First-principles data

- La2Pd4Ge3Si (P-4m2), neutral La vacancy, 30-atom cell, from the pure elements: hybrid DFT (HSE06) (remark: doubtful: it includes the strain energy of another functional's geometry) formation energy 4.84 eV
- orthorhombic BaH<sub>4</sub>P<sub>2</sub>O<sub>8</sub>, neutral H vacancy (site 2 of 2), 60-site supercell, all Δμ = 0 relative to the elemental phases: PET-OMat-S (machine-learned potential) formation energy 2.30 eV
- AgBiW<sub>2</sub>O<sub>8</sub> (I-4), neutral H at an interstitial site, 24-site supercell, all Δμ = 0 relative to the elemental phases: r²SCAN-L (remark: doubtful: it includes the strain energy of another functional's geometry) formation energy 1.13 eV
- TaMo15 (Pm-3m), neutral Mo vacancy (site 1 of 4), 32-atom cell, Ta-rich: DFT (r2SCAN) formation energy 3.58 eV
- MgRu<sub>6</sub>As<sub>4</sub> (P-6m2), neutral antisite Mg on the Ru sublattice (4-fold site), 33-site supercell, all Δμ = 0 relative to the elemental phases: DFT (r2SCAN) formation energy -0.03 eV
- RhNiCu<sub>2</sub>Al<sub>4</sub> (Amm2), neutral Al vacancy (site 2 of 2), 32-site supercell, all Δμ = 0 relative to the elemental phases: OFR2 (remark: doubtful: it includes the strain energy of another functional's geometry) formation energy 1.91 eV
- Zr<sub>3</sub>Ge<sub>3</sub>N<sub>8</sub> (Imm2), neutral Ge vacancy (5-fold site), 28-site supercell, all Δμ = 0 relative to the elemental phases: DFT (PBEsol) formation energy 3.13 eV
- HfNb<sub>4</sub>WC<sub>4</sub> (P-1), neutral C vacancy (next to 2 Hf, 3 Nb and 1 W), 30-site supercell, all Δμ = 0 relative to the elemental phases: PET-OMat-S (machine-learned potential) formation energy 1.48 eV
- Al<sub>3</sub>N<sub>2</sub>As (P3m1), neutral N vacancy (site 1 of 4), 48-site supercell, all Δμ = 0 relative to the elemental phases: DFT (LDA) (remark: doubtful: it includes the strain energy of another functional's geometry) formation energy 3.73 eV
- Ca<sub>5</sub>Ge<sub>3</sub> (I4/mcm), neutral Ca vacancy (4-fold site), Ge-rich limit, 32-atom supercell: hybrid DFT (HSE06) (remark: doubtful: it includes the strain energy of another functional's geometry) formation energy 1.37 eV
- Ca<sub>2</sub>ZnO<sub>3</sub> (Immm), neutral antisite Ca on the Zn sublattice, 30-site supercell, all Δμ = 0 relative to the elemental phases: hybrid DFT (HSE06) formation energy -3.26 eV
- zinc-blende ZnPo, neutral antisite Po on the Zn sublattice, Po-rich limit, 32-atom supercell: DFT (PBEsol) formation energy 2.29 eV
- Hf<sub>3</sub>Ti<sub>3</sub>Ge<sub>2</sub>Si (P31m), neutral antisite Ge on the Ti sublattice, 27-site supercell, all Δμ = 0 relative to the elemental phases: r²SCAN+SOC (remark: doubtful: it includes the strain energy of another functional's geometry) formation energy 1.48 eV
- Mg<sub>3</sub>Y<sub>2</sub>Si<sub>3</sub>N<sub>8</sub> (Pm), neutral N vacancy (site 4 of 6), 32-site supercell, all Δμ = 0 relative to the elemental phases: DFT (r2SCAN) formation energy 3.70 eV
- CaTeO<sub>4</sub> (I4<sub>1</sub>/a), neutral Ca interstitial, 24-site supercell, all Δμ = 0 relative to the elemental phases: DFT (LDA) (remark: doubtful: it includes the strain energy of another functional's geometry) formation energy -3.32 eV
- LiFePb<sub>2</sub>O<sub>6</sub> (R3), neutral Li vacancy, 40-site supercell, all Δμ = 0 relative to the elemental phases: DFT (PBEsol) formation energy 3.60 eV
- MgYSn<sub>2</sub> (I4/mmm), neutral antisite Mg on the Sn sublattice, 36-site supercell, all Δμ = 0 relative to the elemental phases: DFT (PBEsol) (remark: doubtful) formation energy 0.62 eV
- Sc<sub>7</sub>As<sub>2</sub>Te<sub>2</sub> (Imm2), neutral As vacancy, 33-site supercell, all Δμ = 0 relative to the elemental phases: hybrid DFT (HSE06) (remark: doubtful: it includes the strain energy of another functional's geometry) formation energy 4.38 eV
- SnSi<sub>9</sub> (I-4), neutral antisite Si on the Sn sublattice, Sn-rich limit, 40-atom supercell: DFT (PBEsol) formation energy -0.27 eV
- Ca2CoNi3As4 (P-4m2), neutral Ni interstitial, 30-atom cell, from the pure elements: DFT (PBEsol) formation energy 1.44 eV
- InGa<sub>2</sub>TeSe<sub>2</sub> (P3m1), neutral Ga vacancy (next to 1 In and 3 Se), 48-site supercell, all Δμ = 0 relative to the elemental phases: MS0 (remark: doubtful: it includes the strain energy of another functional's geometry) formation energy 2.13 eV
- CaH<sub>2</sub>CdO<sub>2</sub>Cl<sub>2</sub> (P3m1), neutral H vacancy (site 2 of 2), 32-site supercell, all Δμ = 0 relative to the elemental phases: hybrid DFT (HSE06) formation energy 3.02 eV
- RbCuCl<sub>3</sub> (C2/c), neutral H at an interstitial site, 40-site supercell, all Δμ = 0 relative to the elemental phases: DFT (r2SCAN) formation energy 0.05 eV
- K2LiAs (Cmcm), neutral As vacancy, 32-atom cell, from the pure elements: DFT (r2SCAN) (remark: doubtful) formation energy 3.68 eV
- YAu<sub>2</sub>Al<sub>4</sub>Si (P4/nmm), neutral antisite Au on the Si sublattice, 32-site supercell, all Δμ = 0 relative to the elemental phases: DFT (PBEsol) formation energy -0.26 eV
- CsKCdSn (Amm2), neutral Sn vacancy (site 1 of 2), 32-atom cell, from the pure elements: SevenNet-l3i5 (machine-learned potential) formation energy 0.85 eV
- Ti<sub>5</sub>Cu<sub>2</sub>Al<sub>3</sub> (P-1), neutral Cu vacancy, 30-site supercell, all Δμ = 0 relative to the elemental phases: rev-vdW-DF2 (remark: doubtful: it includes the strain energy of another functional's geometry) formation energy 1.92 eV
- Mg<sub>3</sub>Cd<sub>3</sub>Zn<sub>2</sub>O<sub>8</sub> (Amm2), neutral antisite Mg on the Cd sublattice (site 1 of 2), 32-site supercell, all Δμ = 0 relative to the elemental phases: PBEsol+D3(BJ) (remark: doubtful: it includes the strain energy of another functional's geometry) formation energy -3.51 eV
- GaAl<sub>5</sub>Sb<sub>6</sub> (R3), neutral Al vacancy (site 1 of 3), 48-site supercell, all Δμ = 0 relative to the elemental phases: DFT (LDA) (remark: doubtful: it includes the strain energy of another functional's geometry) formation energy 2.70 eV
- Zr4Ti3N7 (P-1), neutral Ti-on-Zr antisite (site 1 of 2), 28-atom cell, from the pure elements: AM05 (remark: doubtful: it includes the strain energy of another functional's geometry) formation energy 0.39 eV
- Sc<sub>3</sub>Si (Pnma), neutral Sc vacancy (12-fold site), Sc-rich limit, 32-atom supercell: DFT (r2SCAN) formation energy 2.79 eV
- Ga<sub>6</sub>Al<sub>2</sub>As<sub>3</sub>Sb<sub>5</sub> (Pm), neutral antisite Sb on the Al sublattice (next to 3 As and 1 Sb), 32-site supercell, all Δμ = 0 relative to the elemental phases: DFT (r2SCAN) (remark: doubtful: it includes the strain energy of another functional's geometry) formation energy 2.44 eV